Computed values

* α-cristobalite SiO2(101) with 4.9 Q³ silanols/nm², C atom (in C5MoO5; bonded to O and Mo; C-O 1.15 Å, C-Mo 1.96 Å) of the adsorbed product of the step Mo(CO)6 → Mo(CO)5* + CO, coverage 0.61 per nm²: HSE06 ΔSCF on r²SCAN+rVV10 geometries (remark: its lab check passed, but had no case like this; the product may have lower forms) core-level C 1s binding energy (from the vacuum level of the adsorbate-free surface, calibrated to one measured line) 292.11 eV